PbFeGe (P4₂/mcm); rSCAN (remark: doubtful: it includes the strain energy of another functional's geometry); energy relative to the Ima2 ordering: 4.428 meV atom⁻¹